Simulation summary

[vdW-DF3-opt2] hcp Ar (space group P63/mmc): volume = 35.7 Å³ per atom
[SevenNet-0 (machine-learned potential)] monoclinic Cs2Tl3I2Br3 (space group C2/m, monoclinic): volume = 46.8 Å³ per atom